ZrAg2Ga (space group I4/mmm) by DFT-PBEsol => E$_{form}$ -0.17 eV atom⁻¹
MnV$_{3}$Hf$_{2}$ (space group R$\bar{3}$m) by PET-OMat-S (machine-learned potential) => E$_{form}$ -0.15 eV atom⁻¹
AlIn$_{2}$Lu (space group P4/mmm) by DFT-r2SCAN => E$_{form}$ -0.38 eV atom⁻¹
Pt$_{2}$FeCr (space group I$\bar{4}$m2) by DFT-r2SCAN => E$_{form}$ -0.33 eV atom⁻¹
MgTiRhGa (space group F-43m) by TM => E$_{form}$ -0.54 eV atom⁻¹
GaInMo$_{2}$O$_{8}$ (space group Imm2) by DFT-PBEsol => E$_{form}$ -1.81 eV atom⁻¹
Zr$_{5}$TiN$_{6}$ (space group P4/mmm) by OFR2 => E$_{form}$ -1.95 eV atom⁻¹
AlGaCdSc (space group Pmmm) by DFT-r2SCAN => E$_{form}$ -0.40 eV atom⁻¹
Sc$_{3}$Sb$_{2}$S (space group Immm) by TPSS (remark: doubtful: it includes the strain energy of another functional's geometry) => E$_{form}$ -1.28 eV atom⁻¹
Ti$_{4}$As$_{5}$ (space group I4/m) by MS-B86bl (remark: doubtful: it includes the strain energy of another functional's geometry) => E$_{form}$ -0.76 eV atom⁻¹
Ti2WPd (space group P4/mmm) by LAK => E$_{form}$ -0.27 eV atom⁻¹
Au2Sb (space group Fm-3m) by LAK => E$_{form}$ 0.08 eV atom⁻¹
barium hexafluoroplatinate (space group R$\bar{3}$m) by revTPSS (remark: doubtful: it includes the strain energy of another functional's geometry) => E$_{form}$ -2.37 eV atom⁻¹
In4GaN5 (space group Imm2) by r²SCAN+rVV10 (remark: doubtful: it includes the strain energy of another functional's geometry) => E$_{form}$ -0.22 eV atom⁻¹
Cu2MgGeTe4 (space group I-4) by PET-MAD-S 1.6 (machine-learned potential) => E$_{form}$ -0.34 eV atom⁻¹
Ac$_{2}$NSeI (space group C2/m) by PET-MAD-S 1.6 (machine-learned potential) => E$_{form}$ -1.92 eV atom⁻¹
Al$_{3}$Co$_{4}$Ti (space group I4/mmm) by DFT (LDA) (remark: doubtful: it includes the strain energy of another functional's geometry) => E$_{form}$ -0.63 eV atom⁻¹
GaAl3N3As (space group Cm) by DFT (LDA) (remark: doubtful: it includes the strain energy of another functional's geometry) => E$_{form}$ -0.85 eV atom⁻¹
Mg$_{2}$Rb$_{2}$AsSb (space group P4mm) by optPBE-vdW => E$_{form}$ -0.68 eV atom⁻¹
CuLa$_{2}$ (space group R$\bar{3}$m) by DFT-r2SCAN => E$_{form}$ 0.07 eV atom⁻¹
I4Br3F (space group Imm2) by TPSS (remark: doubtful: it includes the strain energy of another functional's geometry) => E$_{form}$ -0.32 eV atom⁻¹
Ga$_{2}$In$_{3}$Sb$_{5}$ (space group I$\bar{4}$m2) by DFT-PBEsol => E$_{form}$ -0.08 eV atom⁻¹
AuTi$_{2}$B$_{2}$ (space group Cmmm) by DFT-HSE06 (remark: doubtful: it includes the strain energy of another functional's geometry) => E$_{form}$ -0.81 eV atom⁻¹
Cd$_{2}$Sn$_{2}$AsBiSb$_{2}$ (space group C2) by DFT (LDA) => E$_{form}$ 0.01 eV atom⁻¹